B3LYP-D4/C-PCM run on second transition state in the aqueous oxidation of the Ge-Si bond of Ge(SiH3)(OH)2-SiH3 (a cluster model of SiGe) by H2O2 with F⁻, 3 further explicit waters, etchant at 1 mol/L, its parts already together, multistep oxidation; at this point: Si-O forms, Ge-Si breaks and H transfer finished: germanium–silicon separation along the bond to the leaving group = 4.028 Å, imaginary-mode frequency νi (magnitude) = 547 cm-1
r2SCAN meta-GGA run on amorphous In-Ga-Zn oxide (In:Ga:Zn = 5:1:6), In atom (bonded to 5 O; 2.63 Å from the defect) at interstitial H (charge -1; as a hydroxyl; nearest metals Zn at 2.5 Å, In at 2.6 Å, In at 2.6 Å, Ga at 2.7 Å and Zn at 2.9 Å) (remark: not checked against measurements; a learned potential made the glass; it may ionize in a larger cell; metals trap two of the electrons, and in HSE06 such forms are almost never as stable as charge +1; without the cell's charged background, about 0.2 eV higher per unit of positive charge; with the core hole its sign may differ) finished: In 1s binding energy shift in the initial-state approximation, relative to the In mean in the pristine film = -0.33 eV, ΔEB(In 1s, initial state) with respect to the same site in the defect-free cell = 0.09 eV